Task: estimate the DFT-HSE06 result for Na3Sr2WO6 (space group #12).
Answer: sizes of the largest moments within atomic spheres (W) 0.42 μB

Q: What does DFT-r2SCAN give for NiPt3 (space group #62)?
A: The site moments (Ni) is 1.15 μB.